1. Rb3Rh9In3Sn8 (space group P-6m2): r²SCAN+rVV10 magnetization M 0.00 Bohr magnetons per atom
2. rhombohedral AlBiO3 (space group R3c): DFT (r2SCAN) r2SCAN high-frequency relative permittivity 5.43
3. Ni12Au7Ga4 (space group C2/m): DFT (r2SCAN) K0 149 GPa
4. BiPd5RhMg5 (space group P4/nmm), (001) slab: DFT (r2SCAN) r2SCAN-calculated energy of nondissociative adsorption of H2S -0.17 eV